| compound | space group | case | method | calculated E$_{gap}$ [eV] | experiment |
|---|---|---|---|---|---|
| Sr$_{4}$PBiS | I4mm | at 1 GPa | DD-r2SCANH | 1.35 | - |
| Zr$_{2}$Ta$_{3}$NbN$_{2}$ | P4mm | +0.8% biaxial strain in the (001) plane | GGA-PBEsol | 0.00 | - |
| PtZr2S3Se3 | R3 | - | vdW-DF-cx | 0.77 | - |
| La$_{4}$ZnCdAs$_{8}$ | I-42m | +0.5% uniaxial strain along [100] | GGA-PBEsol | 0.00 | - |
| tin ditelluride | P-3m1 | - | HSE | 0.00 | - |
| AlGa$_{2}$NAs$_{2}$ | Imm2 | - | HSE | 0.36 | - |
| ordered Ga$_{0.8}$Al$_{0.2}$P | I-4m2 | - | DD-r2SCANH | 2.32 | - |
| indium monoantimonide-I | - | -0.8% biaxial strain in the (110) plane | HSE | 0.38 | unstrained InSb (cubic, F-43m): band gap 0.18 eV (300 K) |
| diarsenic trisulfide | P-1 | - | DFT-LDA | 1.73 | As2S3 (amorphous, glass): band gap 2.4 eV (approximate value) |
| SrPtH$_{4}$ | Immm | +2.25% shear strain between [001] and [100] | revTPSS | 1.78 | - |
| BaSr$_{3}$O$_{3}$ | Imm2 | +0.5% biaxial strain in the (001) plane | r²SCAN | 0.45 | - |
| C$_{10}$H$_{22}$MnN$_{4}$O$_{16}$P$_{4}$ | P-1 | - | r2SCAN+rVV10 | 2.86 | - |